Computed values

With GGA-PBE, we obtain for Cd3O10Te3 in P2_1, monoclinic a CBM effective mass of 1.34 m0. With r²SCAN, we obtain for GeO8Si2Zr in P2/m, monoclinic (under biaxial strain of -1% in the (100) plane) a CBM effective mass of 0.76 m0. With WC, we obtain for tetragonal barium titanium oxide in P4mm, tetragonal (under uniaxial strain of +1% in the [001] direction) (remark: doubtful) a CBM effective mass of 0.64 m0. In experiments on BaTiO3 (P4mm), the electron mass is 6.5 m_e (n-type). Calculations on Cu7InO4 in C2/m, monoclinic with GGA-PBE yield a CBM effective mass of 0.20 m0. Calculations on AlGa2O6Sc in Cm, monoclinic (under biaxial strain of -0.75% in the (100) plane) with LAK yield a CBM effective mass of 0.37 m0. With GGA-PBE, we obtain for GeSi2N4 in Pm (+1.5% shear strain between [010] and [100]) a CBM effective mass of 0.41 m0. With GGA-PBEsol, we obtain for 21R-carborundum (under uniaxial strain of +4.5% in the [1-100] direction) a CBM effective mass of 0.40 m0. When unstrained SiC (α, P63mc) is measured, the electron mass is 0.6 m_e (averaged effective mass). Calculations on MgO10P2Ti2 in P2_1/c, monoclinic (strained +0.75% in shear between [010] and [100]) with GGA-PBEsol (remark: doubtful) yield a CBM effective mass of 3.21 m0. With GGA-PBE, we obtain for an isolated sheet of O2PbSn (ΔL/L_0 = +2% along the in-plane direction orthogonal to a shortest lattice vector, other dimensions clamped) a CBM effective mass of 0.50 m0. With GGA-PBEsol, we obtain for AlInSb2 in Pmn2_1, orthorhombic a CBM effective mass of 0.07 m0. With DFT-LDA, we obtain for an isolated sheet of S8Sn3Zr (uniaxial strain ε_yy = +1.5%, y in-plane and ⊥ shortest lattice vector) (remark: doubtful: the differences between the cells may be largely numerical noise or rounding) a CBM effective mass of 0.38 m0. Calculations on HfSe8Ti2Zr in Pm, monoclinic with GGA-PBE yield a CBM effective mass of 0.43 m0.